First-principles data

With r²SCAN+rVV10, we obtain for monoclinic (P21/c) Hf0.5Zr0.5O2 with Ce on 6.25% of the cation sites (clamped to the polar phase's (001) plane at +3% biaxial strain, in its own lowest orientation, one quasi-random Hf15Zr15Ce2O64 cell) an average dynamical charge of Ce, Born (transverse) of 5.46 e, an average dynamical charge of Hf, Born (transverse) of 5.21 e, an average dynamical charge of Zr, Born (transverse) of 5.27 e and an average dynamical charge of O, Born (transverse) of -2.63 e.